First-principles data

## CaSe(100)/FeAs2(101) interface
r2SCAN+rVV10 with HSE06 band edges results
VBM of CaSe relative to FeAs2: -0.835 eV
CBM of CaSe relative to FeAs2: 0.687 eV

## MgO(100)/ZnSnAs2(100) interface
r2SCAN+rVV10 with HSE06 band edges results
VBM of MgO relative to ZnSnAs2: -3.00 eV
CBM of MgO relative to ZnSnAs2: 3.05 eV

## LaCrO3(100)/rhombohedral BaTiO3(11-20) interface
r2SCAN+rVV10 with HSE06 band edges results
VBM of LaCrO3 relative to BaTiO3: 0.811 eV
CBM of LaCrO3 relative to BaTiO3: 1.55 eV

## I41/a BaMoO4(001) on P-31m BaSb2O6(10-12)
r2SCAN+rVV10 with HSE06 band edges results
VBM of BaMoO4 relative to BaSb2O6: 0.00427 eV
CBM of BaMoO4 relative to BaSb2O6: 0.664 eV

## F-43m InAs(110) on Fm-3m PbS(100), fit 2
r2SCAN+rVV10 with HSE06 band edges results
VBM of InAs relative to PbS: 0.160 eV
CBM of InAs relative to PbS: 0.00697 eV

## Cu2O(111)/MgGeP2(100) interface
r2SCAN+rVV10 with HSE06 band edges results
VBM of Cu2O relative to MgGeP2: -0.0275 eV
CBM of Cu2O relative to MgGeP2: -0.161 eV

## InSe(0001) [P63/mmc]/LaBr3(10-10) interface
r2SCAN+rVV10 with HSE06 band edges results
VBM of InSe relative to LaBr3: 1.99 eV
CBM of InSe relative to LaBr3: -1.29 eV

## NaCl(100)/Ba2PdF6(100) interface
r2SCAN+rVV10 with HSE06 band edges results
VBM of NaCl relative to Ba2PdF6: -0.654 eV
CBM of NaCl relative to Ba2PdF6: 2.01 eV

## AlInN2(010) [wurtzite (10-10)]/ZnGeN2(120) interface, lattice match 3
r2SCAN+rVV10 with HSE06 band edges results
VBM of AlInN2 relative to ZnGeN2: 0.141 eV
CBM of AlInN2 relative to ZnGeN2: -0.608 eV

## R-3m KYS2(10-14) on F-43m ZnTe(110)
r2SCAN+rVV10 with HSE06 band edges results
VBM of KYS2 relative to ZnTe: -1.25 eV
CBM of KYS2 relative to ZnTe: -0.0273 eV

## PbSe(100)/Te(10-10) interface, lattice match 2
r2SCAN+rVV10 with HSE06 band edges results
VBM of PbSe relative to Te: 0.00209 eV
CBM of PbSe relative to Te: -0.0990 eV

## Pmc21 AlGaN2(010) [wurtzite (10-10)] on Pmn21 Cu2HgSiS4(110)
r2SCAN+rVV10 with HSE06 band edges results
VBM of AlGaN2 relative to Cu2HgSiS4: -1.54 eV
CBM of AlGaN2 relative to Cu2HgSiS4: 1.21 eV

## CaF2(110)/AlGaN2(100) [wurtzite (11-20)] interface
r2SCAN+rVV10 with HSE06 band edges results
VBM of CaF2 relative to AlGaN2: -4.33 eV
CBM of CaF2 relative to AlGaN2: 0.769 eV

## ZnSe(110)/CaCN2(11-20) interface, lattice match 2
r2SCAN+rVV10 with HSE06 band edges results
VBM of ZnSe relative to CaCN2: 1.12 eV
CBM of ZnSe relative to CaCN2: -1.39 eV

## P-3m1 MgCl2(0001) on Fm-3m SrF2(111)
r2SCAN+rVV10 with HSE06 band edges results
VBM of MgCl2 relative to SrF2: 0.310 eV
CBM of MgCl2 relative to SrF2: -1.76 eV

## SrTiO3(110)/Sr2Nb2O7(010) interface
r2SCAN+rVV10 with HSE06 band edges results
VBM of SrTiO3 relative to Sr2Nb2O7: 0.811 eV
CBM of SrTiO3 relative to Sr2Nb2O7: 0.0944 eV

## P42/mnm MgF2(110) on P-421m AgYTe2(100), fit 2
r2SCAN+rVV10 with HSE06 band edges results
VBM of MgF2 relative to AgYTe2: -6.09 eV
CBM of MgF2 relative to AgYTe2: 2.11 eV

## SrF2(111)/AgAlSe2(101) interface, lattice match 2
r2SCAN+rVV10 with HSE06 band edges results
VBM of SrF2 relative to AgAlSe2: -4.43 eV
CBM of SrF2 relative to AgAlSe2: 2.33 eV

## MgS(100)/AlInN2(010) [wurtzite (10-10)] interface
r2SCAN+rVV10 with HSE06 band edges results
VBM of MgS relative to AlInN2: 0.0607 eV
CBM of MgS relative to AlInN2: 1.38 eV

## P-3m1 Mg3Sb2(10-11) on P-3m1 La2O3(0001), fit 2
r2SCAN+rVV10 with HSE06 band edges results
VBM of Mg3Sb2 relative to La2O3: 3.43 eV
CBM of Mg3Sb2 relative to La2O3: -1.32 eV

## HfSe2(0001)/TeO2(101) interface, lattice match 2
r2SCAN+rVV10 with HSE06 band edges results
VBM of HfSe2 relative to TeO2: 1.08 eV
CBM of HfSe2 relative to TeO2: -2.05 eV

## monoclinic HfZrO4(001) [ferroelectric hafnia (100)]/LaBO3(101) interface
r2SCAN+rVV10 with HSE06 band edges results
VBM of HfZrO4 relative to LaBO3: -0.374 eV
CBM of HfZrO4 relative to LaBO3: -1.39 eV

## SrCO3(001)/CuGaS2(101) interface
r2SCAN+rVV10 with HSE06 band edges results
VBM of SrCO3 relative to CuGaS2: -1.67 eV
CBM of SrCO3 relative to CuGaS2: 2.55 eV

## YAlO3(001)/BiAlO3(11-20) interface
r2SCAN+rVV10 with HSE06 band edges results
VBM of YAlO3 relative to BiAlO3: -0.460 eV
CBM of YAlO3 relative to BiAlO3: 3.22 eV

## MgO2H2(0001)/CdTe(111)A interface, lattice match 3
r2SCAN+rVV10 with HSE06 band edges results
VBM of MgO2H2 relative to CdTe: -1.01 eV
CBM of MgO2H2 relative to CdTe: 4.24 eV

## KZnF3(100)/BaSrTi2O6(110) [perovskite (100)] interface
r2SCAN+rVV10 with HSE06 band edges results
VBM of KZnF3 relative to BaSrTi2O6: -2.03 eV
CBM of KZnF3 relative to BaSrTi2O6: 1.05 eV

## ZnCN2(110)/CuGaSe2(101) interface
r2SCAN+rVV10 with HSE06 band edges results
VBM of ZnCN2 relative to CuGaSe2: -2.00 eV
CBM of ZnCN2 relative to CuGaSe2: 1.56 eV

## CaMg2N2(0001)/AlN(0001)A interface
r2SCAN+rVV10 with HSE06 band edges results
VBM of CaMg2N2 relative to AlN: 1.66 eV
CBM of CaMg2N2 relative to AlN: -0.681 eV

## CaCN2(01-12)/LiF(100) interface
r2SCAN+rVV10 with HSE06 band edges results
VBM of CaCN2 relative to LiF: 4.17 eV
CBM of CaCN2 relative to LiF: -2.83 eV

## LaInO3(001)/BiInO3(010) interface
r2SCAN+rVV10 with HSE06 band edges results
VBM of LaInO3 relative to BiInO3: -0.544 eV
CBM of LaInO3 relative to BiInO3: -0.0327 eV

## KCl(100)/hexagonal GaN(10-10) interface
r2SCAN+rVV10 with HSE06 band edges results
VBM of KCl relative to GaN: -2.31 eV
CBM of KCl relative to GaN: 1.08 eV

## AgAlS2(110)/cubic ZnS(110) interface
r2SCAN+rVV10 with HSE06 band edges results
VBM of AgAlS2 relative to ZnS: 0.250 eV
CBM of AgAlS2 relative to ZnS: 0.0381 eV